Calculated properties

r2SCAN+SOC gives C$_6$H$_{14}$O$_5$ (P2$_1$) a spin-splitting energy ΔE (VB) of 1 meV and a SOC-induced conduction-band spin splitting of 0.00 meV.

r2SCAN+SOC gives SrMgZnF$_6$ (P$\bar{3}$1c) a spin-splitting energy ΔE (VB) of 0.00 meV, a k-linear spin-splitting coefficient of the valence band of 0.00 eV Å, a SOC-induced conduction-band spin splitting of 0.00 meV and a spin-splitting strength α in the conduction band of 0.00 eV Å.

r2SCAN+SOC predicts that BaPbHgO$_2$Br$_2$ (Cm) has a spin-splitting energy ΔE (VB) of 55 meV, a k-linear spin-splitting coefficient of the valence band of 0.21 eV Å and a SOC-induced conduction-band spin splitting of 660 meV.

r2SCAN+SOC gives SrICl (P21/m) a spin-splitting energy ΔE (VB) of 0.00 meV, a k-linear spin-splitting coefficient of the valence band of 0.00 eV Å, a SOC-induced conduction-band spin splitting of 0.00 meV and a spin-splitting strength α in the conduction band of 0.00 eV Å.

r2SCAN+SOC predicts that Na2CeS3 (C2/m) has a spin-splitting energy ΔE (VB) of 0.00 meV, a k-linear spin-splitting coefficient of the valence band of 0.00 eV Å, a SOC-induced conduction-band spin splitting of 0.00 meV and a spin-splitting strength α in the conduction band of 0.00 eV Å.

r2SCAN+SOC gives Cs$_2$MgBe$_2$S$_4$ (C2/m) a spin-splitting energy ΔE (VB) of 0.00 meV, a k-linear spin-splitting coefficient of the valence band of 0.00 eV Å, a SOC-induced conduction-band spin splitting of 0.00 meV and a spin-splitting strength α in the conduction band of 0.00 eV Å.

r2SCAN+SOC gives Rb2PtAs2S6 (P-3) a spin-splitting energy ΔE (VB) of 0.00 meV, a k-linear spin-splitting coefficient of the valence band of 0.00 eV Å, a SOC-induced conduction-band spin splitting of 0.00 meV and a spin-splitting strength α in the conduction band of 0.00 eV Å.

r2SCAN+SOC gives SrNbSbO$_6$ (P$\bar{3}$1c) a spin-splitting energy ΔE (VB) of 0.00 meV, a k-linear spin-splitting coefficient of the valence band of 0.00 eV Å, a SOC-induced conduction-band spin splitting of 0.00 meV and a spin-splitting strength α in the conduction band of 0.00 eV Å.

r2SCAN+SOC predicts that C$_2$H$_8$N$_5$O$_3$P (P2$_1$/c) has a spin-splitting energy ΔE (VB) of 0.00 meV, a k-linear spin-splitting coefficient of the valence band of 0.00 eV Å, a SOC-induced conduction-band spin splitting of 0.00 meV and a spin-splitting strength α in the conduction band of 0.00 eV Å.

r2SCAN+SOC gives potassium hexafluoroyttrate (K$_3$YF$_6$) (P2$_1$/c) a spin-splitting energy ΔE (VB) of 0.00 meV, a k-linear spin-splitting coefficient of the valence band of 0.00 eV Å, a SOC-induced conduction-band spin splitting of 0.00 meV and a spin-splitting strength α in the conduction band of 0.00 eV Å.

r2SCAN+SOC predicts that C14H12N2NiO2 (P21/c) has a spin-splitting energy ΔE (VB) of 0.00 meV, a k-linear spin-splitting coefficient of the valence band of 0.00 eV Å, a SOC-induced conduction-band spin splitting of 0.00 meV and a spin-splitting strength α in the conduction band of 0.00 eV Å.

r2SCAN+SOC gives Rb$_2$NaInAs$_2$ (Ibam) a spin-splitting energy ΔE (VB) of 0.00 meV, a k-linear spin-splitting coefficient of the valence band of 0.00 eV Å, a SOC-induced conduction-band spin splitting of 0.00 meV and a spin-splitting strength α in the conduction band of 0.00 eV Å.